optB88-vdW gives a sheet of Bi2Sb2S3Te3 an ionisation energy of 5.47 eV. mTASK predicts that a sheet of monoclinic SnPt₂O₆ in C2/m, no. 12 (2 layers) has an ionisation energy of 7.03 eV. revTPSS gives the (112̄0) face of trigonal ordered AlP₀.₇₅As₀.₂₅ in P3m1, no. 156 (9.7 Å film) an ionisation energy of 5.68 eV. r²SCAN predicts that the (100) face of orthorhombic Cd₂OSe in Cmc2₁, no. 36 (5.6 Å film) has an ionisation energy of 5.51 eV. SCAN+rVV10 gives the (112̄0) face of trigonal CsCaSbBr₆ in P312, no. 149 (14.7 Å film) an ionisation energy of 6.71 eV. HSE06+D3(BJ) gives a sheet of monoclinic HfZrS₂Te₂ in Cm, no. 8 (1 layer) an ionisation energy of 5.29 eV. HISS gives the (100) face of tetragonal germanium monotelluride (GeTe) in P4/m, no. 83 (11.1 Å film) an ionisation energy of 4.85 eV. HISS predicts that the (112̄0) face of trigonal SrMg₂As₂ in P3̄m1, no. 164 (4.4 Å film) has an ionisation energy of 4.87 eV.